DFT results

Task: estimate the r2SCAN+U result for Sr2MnTaO6 (C2/m).
Answer: 3d orbital population per Mn atom (occupied states) 4.9, centroid of the occupied Mn 3d PDOS (E_VBM = 0) -4.11 eV, 5d orbital population per Ta atom (occupied states) 2.4, centroid of the occupied Ta 5d PDOS (E_VBM = 0) -4.89 eV, 2p orbital population per O atom (occupied states) 5.1 and centroid of the occupied O 2p PDOS (E_VBM = 0) -3.43 eV

Task: estimate the DFT-r2SCAN result for PdAgAu2Sn6 (P21/c).
Answer: 5s orbital population per Sn atom (occupied states) 1.6, centroid of the occupied Sn 5s PDOS (E_F = 0) -7.01 eV, 5p orbital population per Sn atom (occupied states) 2.5 and centroid of the occupied Sn 5p PDOS (E_F = 0) -3.27 eV

Q: What does DFT-r2SCAN give for AgScGeS3 (Pnma)?
A: The 3p orbital population per S atom (occupied states) is 4.7 and the centroid of the occupied S 3p PDOS (E_VBM = 0) is -3.03 eV.

Task: estimate the r2SCAN+rVV10 result for BaSrGaGeN (P21/m).
Answer: 4s orbital population per Ge atom (occupied states) 1.5, centroid of the occupied Ge 4s PDOS (E_VBM = 0) -7.90 eV, 4p orbital population per Ge atom (occupied states) 3.6, centroid of the occupied Ge 4p PDOS (E_VBM = 0) -1.63 eV, 2p orbital population per N atom (occupied states) 4.5 and centroid of the occupied N 2p PDOS (E_VBM = 0) -2.34 eV

Task: estimate the DFT-r2SCAN result for ScMgPdIn (F-43m).
Answer: 3d orbital population per Sc atom (occupied states) 1.9, centroid of the occupied Sc 3d PDOS (E_F = 0) -1.81 eV, 4d orbital population per Pd atom (occupied states) 9.4, centroid of the occupied Pd 4d PDOS (E_F = 0) -3.06 eV, 5s orbital population per In atom (occupied states) 1.4 and centroid of the occupied In 5s PDOS (E_F = 0) -6.00 eV

Q: What does DFT-r2SCAN give for RuIr2Zn (P4/mmm)?
A: The 4d orbital population per Ru atom (occupied states) is 7.1, the centroid of the occupied Ru 4d PDOS (E_F = 0) is -3.53 eV, the 5d orbital population per Ir atom (occupied states) is 8.0, the centroid of the occupied Ir 5d PDOS (E_F = 0) is -3.35 eV, the 3d orbital population per Zn atom (occupied states) is 10 and the centroid of the occupied Zn 3d PDOS (E_F = 0) is -7.41 eV.

Q: What does r2SCAN+U give for NiGa2GeO6 (C2/c)?
A: The 3d orbital population per Ni atom (occupied states) is 8.2, the centroid of the occupied Ni 3d PDOS (E_VBM = 0) is -2.22 eV, the 4s orbital population per Ga atom (occupied states) is 0.5, the centroid of the occupied Ga 4s PDOS (E_VBM = 0) is -6.39 eV, the 4p orbital population per Ga atom (occupied states) is 0.8 and the centroid of the occupied Ga 4p PDOS (E_VBM = 0) is -4.26 eV.

Task: estimate the r2SCAN+rVV10 result for C15H9F5N2O2SSe (P-1).
Answer: 2p orbital population per F atom (occupied states) 5.3 and centroid of the occupied F 2p PDOS (E_VBM = 0) -6.40 eV

Task: estimate the DFT-r2SCAN result for HgPbP14 (Pnma).
Answer: 3p orbital population per P atom (occupied states) 3.4 and centroid of the occupied P 3p PDOS (E_VBM = 0) -3.83 eV

Task: estimate the DFT-r2SCAN result for Zr5AgGe3 (P63/mcm).
Answer: 4p orbital population per Ge atom (occupied states) 3.1 and centroid of the occupied Ge 4p PDOS (E_F = 0) -2.76 eV

Q: What does r2SCAN+rVV10 give for Tl4NpSe4 (C2/m)?
A: The 6s orbital population per Tl atom (occupied states) is 1.8, the centroid of the occupied Tl 6s PDOS (E_VBM = 0) is -4.74 eV, the 6p orbital population per Tl atom (occupied states) is 1.1, the 6d orbital population per Np atom (occupied states) is 2.2, the 5f orbital population per Np atom (occupied states) is 3.9 and the centroid of the occupied Np 5f PDOS (E_VBM = 0) is -1.14 eV.

Q: What does r2SCAN+rVV10 give for C2H4CuN8O2 (P-1)?
A: The 2p orbital population per N atom (occupied states) is 3.2, the centroid of the occupied N 2p PDOS (E_VBM = 0) is -4.40 eV, the 1s orbital population per H atom (occupied states) is 0.4 and the centroid of the occupied H 1s PDOS (E_VBM = 0) is -7.74 eV.

Q: What does DFT-r2SCAN give for Zr3RuIr2Ga3 (P-62m)?
A: The 4s orbital population per Ga atom (occupied states) is 1.1, the centroid of the occupied Ga 4s PDOS (E_F = 0) is -6.97 eV, the 4p orbital population per Ga atom (occupied states) is 2.3 and the centroid of the occupied Ga 4p PDOS (E_F = 0) is -3.00 eV.

Q: What does r2SCAN+rVV10 give for Ge4Te2SeS (Fmm2)?
A: The 4s orbital population per Ge atom (occupied states) is 1.9, the centroid of the occupied Ge 4s PDOS (E_F = 0) is -7.58 eV, the 4p orbital population per Ge atom (occupied states) is 2.1, the 5s orbital population per Te atom (occupied states) is 1.7, the centroid of the occupied Te 5s PDOS (E_F = 0) is -11.87 eV and the 5p orbital population per Te atom (occupied states) is 4.0.

Q: What does r2SCAN+rVV10 give for Al2SbP (I-42d)?
A: The 3p orbital population per Al atom (occupied states) is 1.8, the 5s orbital population per Sb atom (occupied states) is 1.4, the centroid of the occupied Sb 5s PDOS (E_VBM = 0) is -9.07 eV, the 5p orbital population per Sb atom (occupied states) is 3.7, the centroid of the occupied Sb 5p PDOS (E_VBM = 0) is -2.16 eV and the 3p orbital population per P atom (occupied states) is 4.0.

Task: estimate the DFT-r2SCAN result for Na2MgPuS4 (P2/m).
Answer: 6d orbital population per Pu atom (occupied states) 2.4, 5f orbital population per Pu atom (occupied states) 5.1, centroid of the occupied Pu 5f PDOS (E_VBM = 0) -1.15 eV, 3p orbital population per S atom (occupied states) 4.9 and centroid of the occupied S 3p PDOS (E_VBM = 0) -1.83 eV